DFT results

According to r²SCAN, a disordered solid solution of RuAl0.733Ga0.267 (space group Pm-3m) has a formation energy from the elements of -0.61 eV/atom.
According to r²SCAN+rVV10, Bi3TeSe6 (space group P21/m) has a formation energy from the elements of -0.26 eV/atom.
At the r²SCAN level, a disordered solid solution of CdGe0.625Si0.375P2 (space group I-42d) shows a formation energy from the elements of -0.21 eV/atom.
At the r²SCAN level, Ag3BiCd2O6 (space group C2/m) shows a formation energy from the elements of -0.81 eV/atom.
In the lab, Ga2S3 (Cc) shows a formation enthalpy of -122.8 kcal/mol (298 K). At the r²SCAN+rVV10 level, Ga2S3 (space group R-3m) shows a formation energy from the elements of -0.67 eV/atom.
According to r²SCAN, a random alloy of Ba4Nb1.75Ta0.25O9 (space group P63/m) has a formation energy from the elements of -3.16 eV/atom.
At the r²SCAN level, a random alloy of Ti2GaC0.75N0.25 (space group P63/mmc) shows a formation energy from the elements of -0.98 eV/atom.
At the r²SCAN+U level, SnVO2 (space group C2/m) shows a formation energy from the elements of -1.83 eV/atom.
According to r²SCAN, a disordered solid solution of MgSi0.625Ge0.375N2 (space group Pna21) has a formation energy from the elements of -1.12 eV/atom.
According to r²SCAN, SrNb6O16 (space group Amm2) has a formation energy from the elements of -2.97 eV/atom.
According to r²SCAN, MoN2 (space group P63/mmc) has a formation energy from the elements of -0.41 eV/atom.
According to r²SCAN+U, a disordered solid solution of La0.125Y0.875VO3 (space group Pnma) has a formation energy from the elements of -3.28 eV/atom.
According to r²SCAN, a random alloy of Ir0.492Cu0.508 (space group Fm-3m) has a formation energy from the elements of 0.11 eV/atom.
According to r²SCAN, V9O17 (space group P-1) has a formation energy from the elements of -2.65 eV/atom.
According to r²SCAN, a disordered solid solution of In2Si1.8Ge0.2O7 (space group C2/m) has a formation energy from the elements of -2.44 eV/atom.
At the r²SCAN+U level, a random alloy of GdTi0.5Mn0.5O3 (space group Pnma) shows a formation energy from the elements of -3.33 eV/atom.